Relaxed structures from a DFT study of a Si vacancy near the interface of Hf0.5Zr0.5O2/SiO2 on Si(001)

They can include metastable forms and reference structures, such as a clean host or a free molecule. Learned potentials proposed many of the starting structures, and made any amorphous part.

A periodic cell (H4Hf17O130Si121Zr16), relaxed in r2SCAN:
288
Lattice="10.8885 0 0 0 10.8885 0 1.0861 -0.355 38.0228" pbc="T T T"
O 2.854 2.732 0.167
O 8.321 8.117 0.224
Si 4.036 3.854 0.306
Si 9.468 9.271 0.281
Si 1.592 1.734 0.436
Si 2.014 7.057 0.395
Si 7.211 6.97 0.522
Si 4.111 9.399 0.468
Si 7.512 1.802 0.59
Si 9.181 3.585 0.641
Si 0.247 8.15 1.57
Si 8.485 0.022 1.739
Si 2.824 0.059 1.661
Si 5.674 2.781 1.683
Si 3.031 5.466 1.744
Si 8.311 5.389 1.847
Si 5.64 8.192 1.782
Si 0.103 2.764 1.884
Si 4.273 1.386 3.024
Si 9.798 6.802 3.045
Si 1.526 9.532 3.043
Si 1.563 4.163 3.104
Si 7.04 9.577 3.085
Si 9.777 1.298 3.229
Si 6.914 4.104 3.202
Si 4.34 6.804 3.168
Si 5.635 0.033 4.433
Si 2.926 2.75 4.426
Si 2.911 8.19 4.436
Si 8.404 8.168 4.415
Si 8.345 2.712 4.486
Si 0.236 5.5 4.497
Si 0.244 10.838 4.539
Si 5.627 5.463 4.589
Si 1.596 1.382 5.829
Si 6.979 1.374 5.844
Si 9.726 4.112 5.815
Si 7.053 6.833 5.85
Si 4.288 9.542 5.811
Si 4.228 4.087 5.883
Si 1.598 6.845 5.869
Si 9.732 9.492 5.853
Si 2.945 0.025 7.196
Si 8.354 -0.008 7.176
Si 5.631 2.747 7.211
Si 11.091 2.753 7.173
Si 8.386 5.457 7.226
Si 11.09 8.15 7.231
Si 5.659 8.179 7.192
Si 2.929 5.481 7.28
Si 9.722 1.376 8.509
Si 1.58 9.527 8.54
Si 4.291 1.387 8.572
Si 1.494 4.128 8.599
Si 6.995 4.104 8.586
Si 4.39 6.799 8.646
Si 9.724 6.812 8.622
Si 7.013 9.528 8.562
Si 11.083 0.024 9.85
Si 5.649 -0.012 9.902
Si 8.306 2.671 9.905
Si 2.949 2.819 9.889
Si 2.937 8.156 9.909
Si 8.38 8.208 9.972
Si 10.964 5.419 10.056
Si 5.837 5.501 10.109
Si 1.571 1.398 11.121
Si 6.97 1.318 11.305
Si 4.324 4.136 11.314
Si 1.536 6.83 11.27
Si 4.339 9.492 11.251
Si 9.729 9.615 11.276
Si 9.498 4.002 11.394
Si 7.34 6.85 11.623
Si 2.947 0.061 12.464
Si 11.025 2.627 12.516
Si 2.938 5.528 12.639
Si 11.051 8.205 12.599
Si 8.306 -0.022 12.729
Si 5.639 2.711 12.656
Si 5.703 8.189 12.739
Si 9.285 6.861 13.439
Si 7.167 4.18 13.622
Si 1.429 4.124 13.744
Si 1.636 9.59 13.804
Si 9.75 1.308 14.008
Si 4.217 1.352 13.959
Si 4.252 6.889 14.104
Si 6.946 9.569 14.229
Si 10.576 5.322 14.728
Si 2.545 2.574 15.075
Si 8.615 3.037 15.086
Si 0.539 0.189 15.22
Si 5.965 5.692 15.195
Si 3.277 8.763 15.267
Si 5.032 10.466 15.31
Si 8.207 7.864 15.379
O 1.518 1.431 15.64
O 9.678 4.212 15.565
H 11.126 6.324 15.684
O 7.04 6.784 15.752
O 7.933 2.407 16.428
O 3.077 3.336 16.399
O 5.38 5.071 16.588
O 11.206 10.269 16.628
H 5.279 0.004 16.717
O 2.492 8.643 16.731
O 8.992 8.064 16.823
Si 1.298 9.371 17.577
Si 2.595 3.428 17.937
Si 7.854 2.702 18.016
O 1.07 4.022 17.99
O 10.035 5.923 17.956
Si 5.355 4.608 18.131
Si 9.796 7.513 18.141
O 11.231 8.255 18.249
O 6.43 3.417 18.286
O 9.249 3.458 18.417
O 2.672 1.964 18.598
O 3.814 4.307 18.582
Si 10.505 4.5 18.582
O 2.005 10.286 18.708
O 7.662 1.345 18.844
O 5.933 5.662 19.232
Si 2.075 0.796 19.529
O 8.999 7.773 19.568
O 11.443 1.265 19.883
O 6.666 10.072 19.954
Si 7.565 0.526 20.225
O 10.746 4.721 20.16
O 9.136 0.201 20.532
Si 6.397 5.241 20.743
O 2.943 0.621 20.874
O 7.85 4.593 21.013
Si 10.402 1.02 21.071
Si 9.223 8.024 21.168
Hf 6.015 8.814 21.298
O 5.312 4.197 21.398
O 6.383 6.697 21.479
O 10.425 8.959 21.525
O 7.055 1.258 21.571
O 3.288 5.775 21.68
Zr 9.746 4.485 21.787
O 10.048 2.417 21.888
O 4.163 8.257 21.914
O 9.356 6.619 22.03
O 7.891 8.61 22.007
O 2.887 3.165 22.168
Si 3.934 4.382 22.195
O 1.571 7.681 22.176
O 11.079 0.296 22.356
Si 3.045 7.193 22.398
O 5.436 10.294 22.565
Hf 3.164 1.063 22.783
O 11.329 4.811 23.137
Zr 0.706 9.233 23.12
Zr 7.619 6.658 23.321
O 2.601 9.984 23.288
Hf 6.607 0.89 23.493
O 4.919 1.962 23.566
O 1.619 1.845 23.749
O 6.492 5.034 23.829
O 3.885 4.605 23.859
O 8.888 4.889 23.922
Hf 10.461 1.57 23.959
O 8.433 1.986 23.982
O 3.37 7.208 24.07
O 5.907 7.632 24.057
Zr 4.465 9.221 24.132
Hf 1.882 3.852 24.179
O 11.498 7.844 24.702
O 10.65 -0.232 24.774
Zr 10.459 6.028 24.758
O 8.754 7.468 24.802
O 6.279 10.187 24.876
Zr 7.542 3.633 25.039
Hf 5.066 5.949 25.003
O 3.736 0.349 25.085
O 11.01 3.103 25.275
O 6.604 1.705 25.531
O 1.426 5.489 25.478
Zr 4.565 2.227 25.75
O 2.724 3.038 25.925
O 5.615 4.049 25.952
Hf 2.177 7.332 26.044
O 3.736 8.78 26.056
O 6.731 6.296 26.345
O 3.796 6.056 26.544
O 9.809 6.004 26.64
O 8.656 9.756 26.554
Zr 6.858 -0.232 26.763
Hf 8.332 7.594 26.812
Hf 10.558 10.456 26.821
O 1.487 0.804 26.904
O 8.019 3.758 26.948
O 1.295 9.136 26.911
Zr 3.053 10.486 26.946
O 9.958 1.485 27.093
Hf 0.947 2.743 27.178
O 4.741 0.899 27.377
O 6.539 8.823 27.604
Zr 6.517 4.939 27.924
O 1.905 6.878 28.083
O 9.982 7.929 28.088
O 7.305 1.15 28.209
O 10.412 3.936 28.249
Hf 8.9 2.518 28.444
O 2.261 3.767 28.375
O 4.923 3.666 28.476
Zr 3.376 5.48 28.542
O 8.046 6.187 28.591
Hf 9.977 5.875 28.811
O 5.231 6.42 28.902
O 2.798 9.711 28.937
O 10.629 10.345 28.918
Zr 0.843 8.524 29.043
Zr 5.629 1.887 29.253
O 0.92 1.879 29.425
Hf 5.795 8.35 29.443
O 7.313 3.476 29.46
O 5.429 10.486 29.71
O 3.744 1.509 29.944
O 11.087 6.942 30.193
O 9.261 1.879 30.338
Hf 2.365 2.966 30.269
O 2.92 5.102 30.438
O 7.394 8.213 30.45
Hf 3.625 10.37 30.584
Zr 10.898 0.498 30.657
O 9.562 4.681 30.805
O 4.441 8.485 30.966
O 0.925 9.372 30.968
O 5.853 2.525 31.322
Zr 7.931 3.26 31.479
O 1.989 0.874 31.678
O 1.061 3.694 31.721
Si 10.59 4.517 32.032
Si 7.726 8.425 32.017
O 3.511 3.374 32.148
O 7.098 4.966 32.169
Hf 11.18 7.878 32.224
O 2.414 7.227 32.334
O 9.19 7.87 32.28
O 9.898 0.127 32.385
O 7.482 9.976 32.386
Si 4.847 2.611 32.604
Zr 2.531 5.188 32.552
O 7.812 1.725 32.725
O 11.238 5.829 32.705
O 3.232 9.851 32.771
O 6.527 7.619 32.855
Si 8.419 0.264 33.019
O 4.29 1.127 32.991
O 4.754 5.968 33.044
Hf 4.078 7.97 33.03
Si 2.774 0.49 33.073
O 9.784 3.61 33.151
Si 6.401 5.968 33.194
O 5.445 3.336 33.941
O 11.206 8.725 34.022
O 1.948 0.791 34.396
O 2.453 5.231 34.517
O 8.261 0.079 34.642
O 7.203 5.855 34.612
Si 10.001 3.452 34.811
O 3.431 7.648 34.897
O 11.523 2.893 35.164
O 8.806 2.522 35.339
O 9.273 7.477 35.348
O 3.496 2.554 35.429
O 9.654 4.923 35.375
Si 1.969 1.96 35.533
Si 5.122 2.815 35.47
Si 2.465 6.491 35.537
Si 10.768 8.154 35.459
O 6.212 1.592 35.617
Si 8.503 6.069 35.577
Si 7.824 1.262 35.654
O 11.843 7.005 35.834
O 5.444 3.815 36.724
O 10.813 9.235 36.706
O 1.876 1.274 37.003
O 2.898 5.923 37
O 7.89 5.997 37.083
O 8.17 0.811 37.158
H 10.748 3.66 37.333
H 5.851 9.627 37.288
O 4.115 7.914 38

A periodic cell (H4Hf17O130Si121Zr16), relaxed in r2SCAN:
288
Lattice="10.8885 0 0 0 10.8885 0 1.0861 -0.355 38.0228" pbc="T T T"
O 2.872 2.691 0.163
O 8.341 8.071 0.227
Si 4.048 3.821 0.311
Si 9.477 9.236 0.29
Si 1.604 1.7 0.433
Si 2.023 7.025 0.396
Si 7.218 6.934 0.525
Si 4.127 9.361 0.472
Si 7.521 1.768 0.592
Si 9.195 3.545 0.641
Si 0.26 8.114 1.578
Si 2.837 0.021 1.66
Si 8.492 -0.016 1.744
Si 5.687 2.745 1.692
Si 3.038 5.428 1.746
Si 8.321 5.346 1.842
Si 5.653 8.154 1.789
Si 0.117 2.724 1.886
Si 4.288 1.341 3.027
Si 9.805 6.757 3.043
Si 1.579 4.118 3.109
Si 1.545 9.492 3.05
Si 7.053 9.533 3.094
Si 9.797 1.253 3.232
Si 6.943 4.058 3.213
Si 4.354 6.759 3.171
Si 5.648 -0.018 4.441
Si 2.945 2.703 4.43
Si 2.929 8.144 4.444
Si 8.422 8.126 4.424
Si 8.365 2.652 4.503
Si 0.236 5.447 4.492
Si 0.266 10.797 4.546
Si 5.659 5.427 4.588
Si 1.617 1.335 5.845
Si 9.749 4.051 5.832
Si 4.305 9.496 5.829
Si 7.005 1.297 5.863
Si 4.276 4.033 5.865
Si 1.593 6.793 5.853
Si 7.072 6.799 5.869
Si 9.751 9.452 5.861
Si 2.967 -0.021 7.216
Si 0.222 2.687 7.201
Si 5.662 2.68 7.209
Si 2.945 5.421 7.215
Si 8.403 5.404 7.229
Si 0.215 8.108 7.231
Si 5.685 8.153 7.226
Si 8.377 10.806 7.22
Si 4.336 1.329 8.595
Si 9.723 1.319 8.558
Si 7.027 4.027 8.581
Si 1.58 4.067 8.565
Si 4.346 6.749 8.586
Si 9.743 6.763 8.618
Si 1.584 9.487 8.553
Si 7.044 9.47 8.657
Si 11.067 -0.07 9.896
Si 2.977 2.733 9.91
Si 11.107 5.403 9.948
Si 2.978 8.141 9.901
Si 5.726 0.026 9.99
Si 8.358 2.656 9.964
Si 5.696 5.368 9.983
Si 8.363 8.042 10.06
Si 1.608 1.301 11.14
Si 9.735 4.022 11.283
Si 1.584 6.813 11.252
Si 4.389 9.471 11.254
Si 9.688 9.521 11.343
Si 4.355 4.019 11.369
Si 6.986 1.423 11.474
Si 7.065 6.569 11.497
Si 3.022 0.029 12.477
Si 11.114 2.588 12.488
Si 2.958 5.47 12.592
Si 11.127 8.181 12.619
Si 5.707 8.096 12.69
Si 8.308 -0.048 12.795
Si 5.72 2.871 12.957
Si 8.479 5.148 12.954
Si 1.582 4.005 13.745
Si 1.633 9.633 13.8
Si 4.314 1.282 13.995
Si 9.722 1.396 14
Si 9.841 6.795 13.977
Si 4.155 6.925 14.036
Si 6.978 9.405 14.224
Si 8.767 3.356 14.981
Si 2.659 2.482 15.115
Si 11.119 5.25 15.139
Si 0.512 0.245 15.23
Si 5.721 5.692 15.277
Si 3.228 8.787 15.301
Si 5.094 10.363 15.323
Si 8.22 7.708 15.427
O 7.119 6.464 15.552
O 1.555 1.41 15.691
O 9.993 4.168 15.73
O 7.829 2.845 16.249
H 1.051 5.838 16.222
O 3.091 3.328 16.44
O 11.14 10.275 16.605
H 5.379 -0.122 16.731
O 5.154 5.31 16.734
O 2.424 8.649 16.752
O 8.748 7.995 16.965
Si 1.208 9.376 17.578
Si 7.768 2.823 17.89
Si 2.555 3.389 17.965
O 1.02 3.948 18.034
O 10.004 5.912 17.953
O 6.347 3.524 18.231
Si 5.231 4.681 18.221
Si 9.701 7.484 18.189
O 11.115 8.266 18.22
O 9.18 3.464 18.411
O 2.67 1.909 18.581
Si 10.456 4.48 18.583
O 7.556 1.412 18.664
O 3.719 4.295 18.677
O 1.897 10.269 18.736
O 5.835 5.718 19.311
Si 2.032 0.786 19.538
O 8.935 7.724 19.625
O 11.431 1.33 19.898
O 6.642 10.129 19.886
Si 7.505 0.622 20.094
O 10.684 4.74 20.156
O 9.086 0.327 20.4
Si 6.358 5.293 20.8
O 2.906 0.614 20.878
Si 10.341 1.086 21.042
O 7.817 4.653 21.027
Si 9.19 8.054 21.2
Hf 6.004 8.878 21.253
O 5.293 4.227 21.443
O 6.999 1.327 21.468
O 6.362 6.755 21.52
O 10.4 9.001 21.479
O 3.272 5.815 21.675
Zr 9.71 4.531 21.8
O 10.005 2.473 21.878
O 4.162 8.298 21.917
O 7.86 8.676 22.011
O 9.338 6.674 22.095
O 1.56 7.734 22.142
O 2.851 3.202 22.162
Si 3.897 4.418 22.206
O 10.963 0.324 22.337
Si 3.029 7.237 22.386
O 5.421 10.339 22.519
Hf 3.131 1.099 22.777
O 11.296 4.854 23.135
Zr 0.676 9.271 23.094
O 2.563 10.022 23.272
Hf 6.583 0.95 23.419
Zr 7.58 6.709 23.356
O 4.892 2.002 23.535
O 1.567 1.87 23.715
O 6.457 5.073 23.83
Hf 10.417 1.596 23.95
O 8.392 2.026 23.942
O 3.841 4.639 23.866
O 8.852 4.927 23.939
O 3.343 7.245 24.056
O 5.879 7.673 24.102
Zr 4.449 9.262 24.109
Hf 1.839 3.88 24.176
O 11.476 7.881 24.673
O 10.626 -0.203 24.765
Zr 10.427 6.072 24.753
O 8.731 7.517 24.821
O 6.262 10.246 24.824
Zr 7.505 3.668 25.039
Hf 5.031 5.98 25.01
O 3.709 0.386 25.055
O 10.981 3.128 25.267
O 6.575 1.744 25.497
O 1.395 5.524 25.47
Zr 4.541 2.253 25.729
O 2.693 3.058 25.908
O 5.579 4.079 25.953
Hf 2.15 7.368 26.028
O 3.71 8.819 26.031
O 6.713 6.313 26.346
O 3.763 6.095 26.541
O 8.632 9.786 26.548
O 9.789 6.037 26.64
Zr 6.834 -0.199 26.723
Hf 8.304 7.624 26.824
Hf 10.535 10.48 26.811
O 1.464 0.828 26.892
O 7.991 3.78 26.945
O 1.269 9.159 26.898
Zr 3.03 10.514 26.934
O 9.934 1.509 27.079
Hf 0.922 2.766 27.171
O 4.719 0.922 27.353
O 6.507 8.859 27.582
Zr 6.496 4.961 27.932
O 1.878 6.906 28.072
O 9.953 7.958 28.095
O 7.278 1.175 28.18
O 10.387 3.956 28.241
Hf 8.876 2.536 28.435
O 2.24 3.796 28.36
O 4.902 3.691 28.484
Zr 3.349 5.512 28.537
O 8.025 6.206 28.597
Hf 9.957 5.894 28.809
O 5.207 6.45 28.891
O 2.782 9.734 28.92
O 10.616 10.37 28.908
Zr 11.71 8.545 29.035
Zr 5.61 1.904 29.246
O 0.904 1.904 29.414
Hf 5.774 8.382 29.431
O 7.295 3.491 29.457
O 5.408 10.513 29.704
O 3.723 1.527 29.928
O 11.072 6.957 30.185
O 9.242 1.889 30.325
Hf 2.352 2.99 30.255
O 2.898 5.124 30.429
O 7.374 8.236 30.436
Zr 10.885 0.517 30.648
Hf 3.601 10.388 30.576
O 9.551 4.689 30.805
O 4.423 8.506 30.954
O 0.915 9.387 30.959
O 5.844 2.527 31.316
Zr 7.92 3.268 31.476
O 1.975 0.886 31.669
O 1.054 3.705 31.716
Si 10.581 4.525 32.031
Si 7.713 8.439 32.002
O 3.508 3.392 32.13
O 7.085 4.973 32.163
Hf 11.168 7.89 32.219
O 2.403 7.239 32.328
O 9.178 7.885 32.261
O 9.888 0.136 32.373
O 7.47 9.989 32.375
Zr 2.522 5.2 32.547
Si 4.836 2.619 32.597
O 7.806 1.735 32.723
O 11.227 5.841 32.699
O 6.518 7.629 32.843
O 3.214 9.86 32.764
Si 8.411 0.272 33.012
O 4.273 1.137 32.977
O 4.744 5.98 33.036
Hf 4.065 7.982 33.026
Si 2.758 0.499 33.066
O 9.781 3.613 33.15
Si 6.392 5.979 33.188
O 5.435 3.336 33.938
O 11.192 8.724 34.022
O 1.936 0.795 34.391
O 2.45 5.23 34.509
O 8.261 0.077 34.633
O 7.195 5.863 34.604
Si 9.998 3.45 34.812
O 3.425 7.648 34.891
O 11.522 2.893 35.166
O 8.807 2.514 35.339
O 9.265 7.472 35.347
O 3.494 2.549 35.427
O 9.646 4.92 35.373
Si 1.967 1.957 35.536
Si 5.121 2.807 35.468
Si 2.462 6.486 35.534
Si 10.761 8.146 35.46
O 6.213 1.584 35.606
Si 8.495 6.065 35.576
Si 7.824 1.254 35.653
O 11.839 6.996 35.824
O 5.449 3.796 36.728
O 10.812 9.216 36.715
O 1.881 1.259 36.999
O 2.895 5.909 36.993
O 7.883 5.982 37.08
O 8.17 0.794 37.154
H 10.76 3.615 37.332
H 5.87 9.586 37.293
O 4.133 7.875 38.002

A periodic cell (H4Hf17O130Si121Zr16), relaxed in r2SCAN:
288
Lattice="10.8885 0 0 0 10.8885 0 1.0861 -0.355 38.0228" pbc="T T T"
O 2.765 2.74 0.155
O 8.227 8.127 0.207
Si 3.955 3.852 0.305
Si 9.386 9.267 0.277
Si 1.509 1.734 0.426
Si 1.924 7.049 0.394
Si 7.124 6.971 0.507
Si 4.009 9.402 0.453
Si 7.428 1.801 0.587
Si 9.086 3.588 0.633
Si 0.15 8.139 1.568
Si 8.394 0.018 1.731
Si 2.727 0.06 1.651
Si 5.58 2.772 1.678
Si 2.942 5.462 1.74
Si 8.208 5.39 1.836
Si 5.541 8.191 1.756
Si 10.898 2.762 1.865
Si 4.164 1.388 3.017
Si 9.681 6.804 3.037
Si 1.422 9.537 3.033
Si 1.458 4.165 3.09
Si 6.933 9.578 3.067
Si 9.68 1.302 3.216
Si 6.812 4.106 3.193
Si 4.242 6.812 3.154
Si 5.522 0.028 4.414
Si 2.81 2.75 4.415
Si 2.805 8.192 4.418
Si 8.291 8.177 4.408
Si 8.239 2.709 4.471
Si 10.998 5.49 4.474
Si 0.138 10.842 4.53
Si 5.523 5.471 4.575
Si 1.471 1.393 5.83
Si 6.865 1.37 5.82
Si 9.613 4.102 5.811
Si 6.939 6.846 5.843
Si 1.454 6.852 5.823
Si 4.172 9.547 5.798
Si 9.612 9.512 5.846
Si 4.113 4.097 5.855
Si 2.825 0.032 7.178
Si 8.231 0.005 7.176
Si 5.519 2.749 7.171
Si 10.953 2.741 7.194
Si 2.759 5.476 7.21
Si 8.274 5.46 7.204
Si 5.539 8.193 7.187
Si 10.968 8.158 7.208
Si 4.183 1.395 8.536
Si 6.875 4.106 8.546
Si 4.176 6.805 8.549
Si 1.44 9.549 8.522
Si 9.548 1.395 8.559
Si 1.374 4.135 8.585
Si 9.614 6.812 8.603
Si 6.902 9.544 8.571
Si 10.911 -0.011 9.86
Si 5.565 0.062 9.893
Si 2.839 2.812 9.852
Si 5.537 5.45 9.934
Si 2.814 8.194 9.874
Si 8.149 2.728 9.966
Si 10.876 5.441 10.037
Si 8.241 8.164 9.961
Si 1.426 1.409 11.056
Si 4.223 9.563 11.188
Si 4.243 4.045 11.314
Si 6.877 6.803 11.346
Si 1.443 6.864 11.257
Si 9.568 9.566 11.33
Si 6.731 1.456 11.399
Si 9.368 4.118 11.423
Si 2.829 0.096 12.374
Si 10.939 2.693 12.418
Si 2.928 5.559 12.531
Si 5.57 8.258 12.645
Si 8.09 0.004 12.678
Si 10.983 8.204 12.663
Si 5.574 2.897 12.931
Si 7.966 5.462 12.988
Si 1.46 4.128 13.606
Si 9.716 1.21 13.807
Si 1.7 9.549 13.764
Si 4.057 1.295 13.934
Si 4.274 6.848 14.021
Si 9.643 6.821 14.01
Si 6.91 9.532 14.215
Si 2.384 2.57 15.016
Si 6.175 5.742 14.97
Si 0.486 0.094 15.108
Si 11.048 5.296 15.095
Si 3.31 8.687 15.245
Si 4.98 10.435 15.266
Si 8.253 7.932 15.533
O 0.895 1.758 15.637
Si 10.035 2.459 15.668
O 7.036 6.872 15.806
O 10.235 4.047 15.893
H 1.06 5.975 16.057
O 2.939 3.301 16.336
O 5.564 4.946 16.278
O 11.297 10.29 16.589
H 5.22 -0.008 16.672
O 2.498 8.582 16.703
O 9.153 1.898 16.903
O 8.952 8.128 17.023
O 7.088 3.472 17.575
Si 1.37 9.385 17.563
Si 5.794 4.442 17.802
Si 2.843 3.398 17.937
O 10.253 5.986 18.014
Si 8.386 2.68 18.121
Si 9.873 7.555 18.239
O 4.299 4.015 18.337
O 1.425 4.169 18.263
O 11.27 8.363 18.316
O 2.829 1.926 18.576
O 2.129 10.3 18.657
O 9.606 3.559 18.759
Si 10.832 4.663 18.781
O 6.287 5.39 19.044
O 7.681 1.645 19.12
Si 2.22 0.781 19.526
O 9.079 7.737 19.664
O 0.709 1.277 19.883
O 6.78 10.146 19.987
Si 7.691 0.575 20.322
O 11.002 5.015 20.337
O 9.281 0.233 20.465
Si 6.503 5.213 20.651
O 3.08 0.586 20.87
Si 10.537 1.038 21.058
O 7.939 4.611 21.092
Si 9.287 8.021 21.249
O 5.366 4.231 21.316
O 6.432 6.71 21.305
Hf 6.079 8.839 21.284
O 10.445 9.005 21.599
O 7.24 1.205 21.723
O 3.33 5.777 21.654
Zr 9.847 4.497 21.808
O 10.154 2.433 21.867
O 4.229 8.256 21.895
O 7.923 8.586 22.043
O 2.987 3.144 22.121
O 9.449 6.632 22.119
Si 4 4.387 22.152
O 1.633 7.713 22.152
O 11.199 0.318 22.349
Si 3.099 7.198 22.375
O 5.492 10.294 22.589
Hf 3.261 1.071 22.788
Zr 0.784 9.247 23.142
O 11.402 4.804 23.173
Zr 7.649 6.618 23.285
O 2.682 9.99 23.295
Hf 6.675 0.843 23.59
O 5.004 1.956 23.601
O 1.713 1.861 23.753
O 3.942 4.606 23.82
O 6.54 5.009 23.812
O 8.95 4.851 23.913
Hf 10.543 1.575 23.957
O 8.517 1.97 24.037
O 5.945 7.596 24.007
O 3.41 7.203 24.052
Zr 4.514 9.202 24.133
Hf 1.961 3.857 24.204
O 11.541 7.84 24.699
O 10.713 -0.229 24.768
Zr 10.494 6.03 24.752
O 8.755 7.423 24.794
O 6.318 10.133 24.924
Zr 7.603 3.615 25.035
Hf 5.109 5.931 24.99
O 3.793 0.35 25.104
O 11.078 3.083 25.285
O 1.461 5.483 25.496
O 6.667 1.67 25.583
Zr 4.619 2.211 25.798
O 2.789 3.041 25.944
O 5.668 4.034 25.928
Hf 2.218 7.32 26.047
O 3.775 8.764 26.054
O 6.75 6.286 26.34
O 3.836 6.035 26.532
O 9.841 5.993 26.632
O 8.696 9.735 26.555
Hf 8.358 7.571 26.809
Hf 10.593 10.449 26.821
Zr 6.896 10.629 26.811
O 1.528 0.793 26.902
O 8.058 3.747 26.95
O 1.327 9.123 26.911
Zr 3.087 10.467 26.95
O 9.992 1.475 27.103
Hf 0.979 2.726 27.19
O 4.786 0.859 27.403
O 6.578 8.791 27.625
Zr 6.542 4.917 27.908
O 1.953 6.873 28.087
O 10.011 7.908 28.091
O 7.348 1.123 28.247
O 10.445 3.926 28.253
O 4.955 3.618 28.424
O 2.29 3.747 28.383
Hf 8.932 2.508 28.454
Zr 3.4 5.459 28.538
O 8.067 6.17 28.576
Hf 9.997 5.86 28.815
O 5.254 6.385 28.904
O 2.82 9.701 28.943
O 10.653 10.331 28.912
Zr 0.865 8.509 29.047
Zr 5.655 1.868 29.264
O 0.934 1.861 29.417
O 7.328 3.46 29.459
Hf 5.804 8.316 29.452
O 5.456 10.463 29.723
O 3.764 1.497 29.946
O 11.113 6.922 30.191
O 9.287 1.88 30.348
Hf 2.373 2.945 30.277
O 2.95 5.08 30.435
O 7.4 8.173 30.456
Hf 3.65 10.358 30.588
Zr 10.908 0.483 30.66
O 9.559 4.684 30.793
O 4.444 8.464 30.968
O 0.919 9.359 30.971
O 5.847 2.533 31.323
Zr 7.933 3.256 31.481
O 1.992 0.867 31.668
O 1.054 3.691 31.706
Si 10.584 4.513 32.022
Si 7.724 8.401 32.022
O 3.493 3.354 32.157
O 7.086 4.96 32.153
Hf 11.175 7.869 32.23
O 2.405 7.22 32.332
O 9.186 7.842 32.282
O 9.894 0.113 32.38
O 7.483 9.954 32.375
Zr 2.524 5.18 32.547
Si 4.839 2.604 32.605
O 7.802 1.705 32.704
O 11.232 5.819 32.705
O 3.23 9.842 32.766
O 6.516 7.606 32.858
Si 8.412 0.248 33.01
O 4.291 1.114 32.983
O 4.737 5.955 33.032
Hf 4.068 7.958 33.037
Si 2.772 0.481 33.066
O 9.761 3.606 33.131
Si 6.383 5.952 33.183
O 5.424 3.338 33.941
O 11.179 8.726 34.02
O 1.928 0.781 34.377
O 2.435 5.22 34.509
O 8.235 0.071 34.631
O 7.176 5.83 34.6
Si 9.969 3.445 34.796
O 3.412 7.631 34.895
O 11.491 2.884 35.139
O 8.769 2.515 35.313
O 9.239 7.465 35.331
O 3.462 2.542 35.412
O 9.626 4.915 35.36
Si 1.934 1.951 35.516
Si 5.087 2.809 35.467
Si 2.433 6.478 35.532
Si 10.731 8.147 35.452
Si 7.788 1.256 35.639
O 6.176 1.585 35.599
Si 8.471 6.057 35.567
O 11.811 6.998 35.812
O 5.392 3.804 36.725
O 10.761 9.221 36.702
O 1.817 1.265 36.98
O 2.841 5.905 36.999
O 8.122 0.81 37.144
O 7.84 5.985 37.063
H 10.645 3.652 37.319
H 5.74 9.63 37.268
O 4.005 7.921 37.993
